| crystal | symmetry | case | theory | result |
|---|---|---|---|---|
| Rh3Co7 | Amm2 | (110) surface, 7.8 Å film | DFT-PBEsol | near-Fermi-level density of states (DOS, window half-width ≈ 0.2 eV) 1.199 states/eV per atom; near-EF spin polarization -40.45 %; largest on-site spin moment 1.996 μB |
| Mn2Nb Laves phase | - | neutral Mn-site vacancy (VMn) (site 2 of 2), periodic cell with 36 atoms | DFT (LDA) | near-Fermi-level density of states (DOS, window half-width ≈ 0.4 eV) 1.432 states/eV per atom |
| IrFe2Zr3 | P4/mmm, #123 | (110)-oriented surface, 6.8-Å-thick slab | DFT (LDA) | workfunction 3.69 eV |
| rubidium hydrosulfide | P21/m, #11 | (010)-oriented surface, 10.1-Å-thick slab | hybrid DFT (HSE06) | slab thickness d between the centres of the outermost atoms 8.871 Å; minimum interatomic distance 1.344 Å |